Simulation summary

ZrSi3C2Ge2 (#156); GGA-PBEsol; volume per atom: 14.7 Å^3/atom
Sm2Co12TlSn11 (#187); GGA-PBE; volume per atom: 16.9 Å^3/atom
SnSi5C6 (P3m1); MACE-MPA-0+D3(BJ) (machine-learned potential); volume per atom: 11.2 Å^3/atom
ZrMoCS (P63mc), P3m1 order with 100% unlike pairs; GGA-PBEsol; volume per atom: 13.7 Å^3/atom